Task: estimate the TM result for Fe3Co3Pd2 [P4mm] (at 12 GPa).
Answer: DOS within ~0.2 eV of E$_F$ 0.562 states/eV per atom, spin polarization P close to the Fermi level -49.58 % and highest spin magnetic moment among all atomic sites 2.849 μ_B

Task: estimate the PBEsol result for Na2ScRuO6 [Fm-3m].
Answer: DOS within ~0.2 eV of E$_F$ 0.322 states/eV per atom, Hill-averaged shear modulus G$_H$ 70.99 GPa, Hill Young's modulus E$_H$ 183.6 GPa, C11 324.6 GPa, C12 59.57 GPa and C44 45.47 GPa

Task: estimate the LAK result for ZrNbO$_4$ [R$\bar{3}$m, No. 166].
Answer: DOS within ~0.2 eV of E$_F$ 1.052 states/eV per atom

Task: estimate the AM05 result for LiIrPb2O6 [R3].
Answer: DOS within ~0.2 eV of E$_F$ 0.415 states/eV per atom

Q: What does PBEsol give for Rh4Cu2In2BC [I4/mmm] (+6.75% shear strain between [110] and [001])?
A: The DOS within ~0.2 eV of E$_F$ is 0.325 states/eV per atom, the E$_{strain}$ is 5.911 meV/atom and the τ$_{shear}$ is 2.337 GPa.

Task: estimate the vdW-DF-cx result for Rb2NbBr2I4 [C2/m] (+1% uniaxial strain along [100]).
Answer: DOS within ~0.2 eV of E$_F$ 0.989 states/eV per atom

Q: What does r2SCAN-L give for Ca$_2$Rh$_3$Pt [R$\bar{3}$m, No. 166] (2.5 GPa)?
A: The DOS within ~0.2 eV of E$_F$ is 0.782 states/eV per atom.

Task: estimate the vdW-DF2 result for Fe$_3$CoPdMn [P3m1, No. 156].
Answer: DOS within ~0.2 eV of E$_F$ 0.881 states/eV per atom, spin polarization P close to the Fermi level -58.83 % and highest spin magnetic moment among all atomic sites 3.320 μ_B